Computed values

DFT (r2SCAN) gives an O atom (bonded to 2 Ga and 1 Zn; 2.76 Å from the defect) at interstitial H (charge -1; as H on metal; nearest metals In at 1.9 Å, Ga at 1.9 Å, Zn at 2.0 Å, Ga at 3.1 Å and Ga at 3.3 Å) in a-In–Ga–Zn–O with cation ratio In:Ga:Zn = 1:3:2 (remark: such values missed their lab check; a learned potential made the glass; usually not the lowest form at this charge) a quadrupole coupling C_Q of ¹⁷O of 5.05 MHz and a field-gradient asymmetry η of 0.83.
ωB97M-V//ωB97X-D3(BJ) predicts that gaseous Cr(CO)4(PF3) (name: tetracarbonyl(trifluorophosphine)chromium) has a Cr 3d share of the orbital emptied by vertical ionization of 73 %, a O 2p share of the orbital emptied by vertical ionization of 15 %, a C 2p share of the orbital emptied by vertical ionization of 9 % and a root-mean-square radius of the orbital emptied by vertical ionization of 1.6 Å.
RPBE//r2SCAN+rVV10 gives the reaction N-H* + Ge(OMe)4 → N-Ge(OMe)3* + MeOH (first ligand exchange) on β-Si3N4(0001) with respective NH2 and NH surface densities of 6.0 and 6.0 nm⁻² (1.50 nm² cell) (remark: r2SCAN+rVV10 missed its lab check on barriers) an activation barrier (from the adsorbed state) of 0.73 eV, a transition-state energy (relative to the separated reactants) of 1.40 eV, a reverse barrier (from the adsorbed products) of 0.66 eV and an overall barrier (largest rise from any state to a later one, desorption included) of 1.40 eV.
PBEsol on HSE06 geometries gives Ga incorporated on the Mg sublattice neighboring Sc incorporated on the Mg sublattice in MgO (Fm-3m, no. 225) (charge -1, spin 1/2, about C2v symmetry, nucleus: Sc with 6 O at 2.15 to 2.32 Å, part of the defect and with the most spin) (remark: transition-metal guests' couplings missed their lab check; not a gapped ground state in this method; the orbital term is left out, and may be large) an isotropic ⁴⁵Sc hyperfine coupling a of -51.6 MHz and an axial ⁴⁵Sc hyperfine coupling b (A∥ = a + 2b) of -24.9 MHz.
r2SCAN on HSE06 geometries predicts that Sn incorporated on the Si sublattice neighboring an interstitial Na atom in α-quartz SiO2 (charge 0, spin 1/2, about C1 symmetry, nucleus: O with 1 Si at 1.59 Å, 1 Sn at 2.03 Å and 1 Na at 2.34 Å, 2.03 Å from the atom with the most spin) (remark: in a test radical the isotropic part was over 25% off the all-electron value) has an isotropic ¹⁷O hyperfine coupling a of -13.0 MHz and an axial ¹⁷O hyperfine coupling b (A∥ = a + 2b) of -3.59 MHz.
DFT (r2SCAN) gives an interstitial H atom in Ta4N3 (I4/mmm, no. 139) (most stable site, H next to 6 Ta, H taken from H2 gas) (remark: not checked against measurements) a solution energy (without zero-point energy) of 0.00 eV and a solution energy (with zero-point energy) of -0.01 eV.
HSE06 + one-dimensional multiphonon theory gives N on O's site in cubic Sc2O3 (Ia-3) (net spin 0 μB at charge +1 and 1 μB at charge 0) (remark: a lower electronic state was found; the carrier changes its orbital on the way; one vibration describes it poorly; near or past the s-wave limit, so it only shows fast capture; such values missed their lab check badly, and real capture can be far faster) a direct multiphonon capture cross-section at 300 K (hole capture at charge 0) of 6.1e-15 cm², a direct multiphonon capture cross-section at 150 K (hole capture at charge 0) of 6.1e-15 cm², a direct multiphonon capture cross-section at 450 K (hole capture at charge 0) of 6.8e-15 cm², a direct multiphonon capture coefficient at 300 K (hole capture at charge 0) of 2.7e-08 cm³/s and an activation energy of the capture cross-section near 300 K (hole capture at charge 0) of 0.01 eV.
harmonic transition-state theory on RPBE//rev-vdW-DF2 gives SiCl4* dissociation to SiCl3* + Cl* over F-precovered (13.2 nm⁻²), Si-terminated C54-TiSi2(111) (1.36 nm² cell) (remark: the layer has a lower arrangement that the search missed; the barrier may be too high, as the path starts above the reactants' lowest state; the surface itself rearranges; counts from the reactant's rearranged layer; the top may be too high, as its layer is in a higher form than the reactant's; the search may have missed a lower arrangement of the layer; may include a further rebuilding of the surface; the layer is metastable; may be too fast, as any rise to the separated fragments isn't counted) a log10 of the reaction probability per collision from the gas (300 °C, if the layer doesn't block it) of -38.4.
HSE06-D3(BJ)//r2SCAN+rVV10 with a ωB97M-V cluster correction gives the etch step (*Si)2(*SiH)SiI + HI(g) → (*Si)(*SiH)SiI2 + *SiH (HI breaking the Si-Si back bond) on H/Si(100)-(2×1) with H-Si-Si-H dimers (1.18 nm² cell) (remark: r2SCAN+rVV10 missed its lab check on barriers; a lower path may exist) an activation barrier (from the adsorbed state) of 1.72 eV, a transition-state energy (relative to the separated reactants) of 1.52 eV, a reverse barrier of 0.47 eV and an overall barrier (largest rise from any state to a later one) of 1.72 eV.
optB86b-vdW on r2SCAN geometries predicts that vacancy-mediated Pt diffusion in AlOs (Pm-3m, no. 221) (on Os's site, paired with a vacancy of Os, rich limits set by the pure elements or spontaneous vacancies, ignoring other compounds) (remark: the same calculation in r2SCAN missed its lab check; an upper bound; diffusion in real samples may be far faster) has an activation energy of diffusion with equilibrium vacancies (Os-rich) of 4.17 eV and an activation energy of diffusion with equilibrium vacancies (Al-rich) of 3.44 eV.
DFT (r2SCAN) gives interstitial H in amorphous In-Si-Zn-O with an In:Si:Zn atomic ratio of 3:1:2 (charge -1, with H bonded to Zn at 1.59 Å, In at 1.91 Å, and 2.51 Å from the nearest O) (remark: a learned potential made the glass; this method's wavenumbers just missed their lab check) a highest harmonic wavenumber of H of 1748 cm-1 and a Bader charge of H of -0.41 e.
DFT (PBEsol) gives the polar Pca2₁ phase of Hf0.5Zr0.5O2 doped with C on 3.12% of anion sites and compensated by vacancies on 3.12% of O sites (stress-free, one quasi-random Hf16Zr16C2O60 cell, single domain, axis 1 the long one and 3 along the polarization as counted from fluorite) (remark: not checked against measurements) an elastic constant C11 of 359 GPa, an elastic constant C22 of 392 GPa, an elastic constant C33 of 391 GPa, an elastic constant C23 of 136 GPa, an elastic constant C13 of 118 GPa and an elastic constant C12 of 144 GPa.
transition-state theory on RPBE//r2SCAN+rVV10 predicts that the reaction Sb(CH3)3(g) → Sb(CH3)2* + CH3* (dissociative adsorption; Sb(CH3)2 goes to the Ga atom and CH3 to the As atom) at the two atoms of one dimer (bare Ga and bare As) on bare GaAs(001)-c(4×4)α (the dimer is the middle one of its block, 1.28 nm² cell) (remark: r2SCAN+rVV10 missed its lab check on barriers; a lower path may exist) has a log10 of the rate of crossing the barrier in s⁻¹ (from the gas at 1 Torr, per free site, 400 °C) of -10.3, a log10 of the rate of crossing the barrier in s⁻¹ (from the gas at 1 Torr, per free site, 550 °C) of -7.7, a log10 of the rate of crossing the barrier in s⁻¹ (from the gas at 1 Torr, per free site, 700 °C) of -5.9, a log10 of the rate constant of crossing the barrier in s⁻¹ (from the adsorbed state, 400 °C) of -0.2, a log10 of the rate constant of crossing the barrier in s⁻¹ (from the adsorbed state, 550 °C) of 2.7 and a log10 of the rate constant of crossing the barrier in s⁻¹ (from the adsorbed state, 700 °C) of 4.7.
DFT (r2SCAN) gives an In atom (with a share of the trapped electrons; neighbours O at 2.10, 2.12, 2.26 and 2.57 Å; nearest metal Ga at 2.72 Å; 1.48 Å from the defect) at an O vacancy with one H 3.3 Å away (charge -1; as H on metal; the missing O was bonded to 2 Ga and 1 Zn; the metals nearest to the vacant site are In at 1.5 Å, Ga at 1.8 Å, Zn at 2.1 Å, In at 3.2 Å and Ga at 3.3 Å) in a-In–Ga–Zn–O with cation ratio In:Ga:Zn = 1:2:1 (remark: not checked against measurements; a learned potential made the glass; metals trap two of the electrons, and in HSE06 such forms are almost never as stable as charge +1; without the cell's charged background, about 0.2 eV higher per unit of positive charge; with the core hole its sign may differ) an initial-state In 1s binding-energy shift (relative to its element's mean in the defect-free film) of -0.01 eV and an initial-state In 1s binding-energy shift (relative to the same atom without the defect) of 0.40 eV.
ωB97M-V//ωB97X-D3(BJ) gives gaseous W(SiHBrCl)Br4 a ground-state spin multiplicity of 2.
r2SCAN on HSE06 geometries gives Mg incorporated on the Si sublattice neighboring Sc incorporated on the Si sublattice in 4H-SiC (P6_3mc, no. 186) (4H polytype, charge 0, spin 3/2, on the hexagonal site of Si and the quasi-cubic site of Si, about Cs symmetry, nucleus: Mg with 4 C at 2.08 to 2.12 Å, part of the defect, 2.08 Å from the atom with the most spin) (remark: the ground state is unsure; the isotropic part lacks core polarization) an isotropic ²⁵Mg hyperfine coupling a of 5.32 MHz and an axial ²⁵Mg hyperfine coupling b (A∥ = a + 2b) of 0.71 MHz.
ωB97M-V/SMD//B3LYP-D4 predicts that the silicon nitride wet-etch step in which water, aided by H3PO4, cleaves the Si-N bond of the model cluster Si(NHSiH3)2(NH2)-NH2 in aqueous solution (3 further explicit waters, etchant at 1 mol/L, associative path) (remark: this method missed its lab check; the change with temperature is unreliable; another of the molecules may react from a side branch more easily; ωB97M-V's Si-N barriers are far below those from measured etch rates) has a Gibbs energy barrier at 80 °C (largest rise from the reactants or any minimum reached first) of 52.0 kJ/mol, a log10 of the Eyring rate per bond in s⁻¹ (80 °C, 1 mol/L of etchant) of 5.2, a Gibbs energy barrier at 160 °C (largest rise from the reactants or any minimum reached first) of 53.8 kJ/mol and a log10 of the Eyring rate per bond in s⁻¹ (160 °C, 1 mol/L of etchant) of 6.5.
r2SCAN+rVV10//rev-vdW-DF2 gives the reaction MoCp2* → Mo(cyclo[CCHCHCHCH])(Cp)* + H* on Si-terminated hexagonal MoSi2(10-11) (remark: the same calculation in rev-vdW-DF2 missed its lab check; the surface itself rearranges; a lower path, on which other bonds change too, may exist; a much lower path may exist) an activation barrier from the adsorbed reactant of 1.77 eV.
rev-vdW-DF2 predicts that the reaction Ir(C2H4)2(Cp)* → Ir(C2H4)(Cp)* + C2H4* on Ir(211) precovered with 7.7 CO per nm² (1.82 nm² cell) has a Ir-C distance in the transition state (breaking bond) of 2.23 Å, a magnitude of the transition state's imaginary frequency (rigid slab) of 159 cm-1, a net Bader charge on the adsorbate in the transition state of 0.32 e and a zero-point correction to the forward barrier of 0.02 eV.
hybrid DFT (HSE06) gives Se on O's site in alpha-Al2O3 (R-3c) (charge +1, spin 1/2, about C2 symmetry, nucleus: O with 4 Al at 1.83 to 1.98 Å, 2.92 Å from the atom with the most spin, mean of 2 alike) (remark: this charge is never the stable one) a principal ¹⁷O hyperfine value (smallest in size) of -1.28 MHz, a principal ¹⁷O hyperfine value (middle in size) of -1.31 MHz, a principal ¹⁷O hyperfine value (largest in size) of -7.85 MHz and a core-polarization part of the isotropic ¹⁷O hyperfine coupling of 1.57 MHz.
DD-PBE0 on HSE06 geometries gives Be incorporated on the Ga sublattice neighboring Mn incorporated on the Ga sublattice in wurtzite GaN (P6_3mc, no. 186) (charge +1, spin 1, about Cs symmetry, nucleus: Ga with 4 N at 1.93 to 2.03 Å, 3.22 Å from the atom with the most spin, mean of 2 alike) a quadrupole coupling eQVzz/h of ⁶⁹Ga of 22.7 MHz and a net spin on the atom (in its Voronoi cell) of 0.007 electrons.
PBEsol on r2SCAN+rVV10 geometries predicts that a shorted capacitor of tetragonal (P4mm) PbTiO3 (001) between Co-ended CoAl(001) electrodes (16 cation planes thick, ending in TiO2 below and PbO above, CsCl-type CoAl strained to fit the film, abrupt single-domain model, at the bottom electrode) (remark: the same calculation in r2SCAN+rVV10 missed its lab check; carriers spilled into the film in r2SCAN+rVV10, so barriers and fields reflect a pinned band edge, not the interface; sensitive to spin; includes any change in the interface's bonding) has a change in the electron barrier on polarization switching (pointing away from the electrode minus toward it) of 1.03 eV.
binary-encounter-Bethe (BEB) theory on G0W0 levels//ωB97X-D3(BJ) predicts that gaseous BH2(SiH3) (name: (silyl)borane) (remark: not checked against measurements) has a total electron-impact ionization cross section at 100 eV of 7.02 Å², a total electron-impact ionization cross section at 200 eV of 5.19 Å², a total electron-impact ionization cross section at 500 eV of 2.88 Å² and a total electron-impact ionization cross section at 1000 eV of 1.71 Å².
rev-vdW-DF2 on r2SCAN+rVV10 geometries gives the reaction Si-OH + CH3OH → Si-OCH3 + H2O of one molecule with one Si-OH bond in amorphous SiO2 with one OH group to six Si (modelled as Si36O75H6) (at one 1.61 Å bond picked as typical, with the attacked Si bonded to 4 O, and the leaving O to 1 H and 1 Si at an angle of 123° to the bond) (remark: barely checked against measurements; the glass is a bond-switching model; other bonds change too; probably about 0.2 eV too low, to judge by coupled cluster on molecules; includes the molecule's move from another atom, where it may react more easily) an activation barrier (from the molecule's lowest state beside the bond) of 1.66 eV.